Computed values

Crystal & Symmetry & Case & Method & Remark & Result \\
\hline
tantalum disilicide & P6$_2$22 & vacancy-mediated potassium diffusion, on the Si sublattice, in a pair with one Si vacancy & r2SCAN & not checked against measurements & solute–vacancy binding enthalpy at 0 K (positive when the pair is bound) 2.17 eV \\
monoclinic zirconium dioxide & P2$_1$/c & Ag$_{\mathrm{Zr}}$, spin state with total moment 0 μB for defect charge -1 and 1 μB for defect charge -2 & HISS & the host also self-traps holes; such values missed their lab check & PL FWHM (0 K, hole capture, initial charge -2) 0.52 eV \\
carbon & Fd$\bar{3}$m & In$_{\mathrm{C}}$, spin state with total moment 2 μB for defect charge +1 and 1 μB for defect charge 0 & DD-r²SCAN & the carrier changes its orbital on the way; from an extrapolated curve; such barriers missed their lab check, and real ones can be far lower & ΔE$_b$ for hole capture, q = 0 (classical, from potential energy curves along the configuration coordinate) 0.75 eV \\
an O vacancy with added S near the interface of orthorhombic Hf0.5Zr0.5O2(100) on amorphous SiO2 & - & 0.7 Å into the orthorhombic Hf0.5Zr0.5O2 from interface 1 & r2SCAN & one site in one model; not checked against measurements & E$_b$(S) at constant q = +1 (vs. free S atom, E$_b$ > 0 means bound) 2.46 eV; E$_b$(S) at constant q = 0 (vs. free S atom, E$_b$ > 0 means bound) 5.23 eV; binding energy (positive if bound) relative to a free S atom (Fermi level at the CBM of orthorhombic Hf0.5Zr0.5O2) 5.23 eV \\
breakdown of CNH already adsorbed on Al-terminated NiAl(100) into NH* and adsorbed C & - & - & rev-vdW-DF2 & not checked against measurements & ΔE$_r$ (each adsorbed species calculated separately) -0.77 eV \\
m-HfO$_2$($\bar{1}$11) surface with mixed hydroxylation, 2.3 bridging and 2.3 terminal OH per nm² & - & reaction O-Ta(NtBu)(NEt2)2* + H2O → O-Ta(NtBu)(NEt2)(OH)* + HNEt2 (co-reactant's ligand exchange; following O-H* + Ta(NtBu)(NEt2)3 → O-Ta(NtBu)(NEt2)2* + HNEt2; the grafted Ta is bonded to two O of the surface), 1.31 nm² supercell & r²SCAN+rVV10 & not checked against measurements & adsorption energy prior to reaction, negative for binding -1.27 eV; net reaction energy including product desorption, from separated reactants to separated products -0.84 eV; overall reaction energy at the best site found, separated reactants to separated products -1.03 eV; pre-desorption reaction energy, from separated reactants to adsorbed products -1.17 eV; desorption energy E$_{des}$ (gaseous product) 0.33 eV \\
bare Ru(0001) & - & band of the wag of H bonded to B and Ru (the lower in wavenumber of 2 such; one mode per cell) at the reacting site after the step BH3 → BH2* + H*, 1.0 nm² cell & r²SCAN+rVV10 & such values missed their lab check in r2SCAN+rVV10; the product may have lower forms & wave number (harmonic) 522 cm-1; vibrational wavenumber in the harmonic approximation with hydrogen exchanged for deuterium 365 cm-1 \\
gallium zinc oxide (amorphous, 2 Ga per 1 Zn) & - & Zn atom (neighbours O at 1.95, 1.99 and 2.01 Å; H at 1.76 Å; nearest metal Ga at 3.00 Å; 1.76 Å from the defect) at an O vacancy holding one H (charge 0; as H on metal; the missing O was bonded to 2 Ga and 1 Zn; nearest metals Ga at 1.8 Å, Zn at 2.0 Å, Ga at 2.4 Å, Ga at 2.6 Å and Zn at 3.2 Å) & LAK on r²SCAN geometries & not checked against measurements; a learned potential made the glass; it may ionize in a larger cell; the isotropic part lacks core polarization; this form is never the stable one in HSE06 & a$_{iso}$(⁶⁷Zn) 63.2 MHz; principal ⁶⁷Zn hyperfine coupling constant of smallest magnitude 58.9 MHz; intermediate-magnitude principal value of the ⁶⁷Zn hyperfine tensor 60.0 MHz; zinc-67 principal hyperfine parameter A of largest magnitude 70.7 MHz \\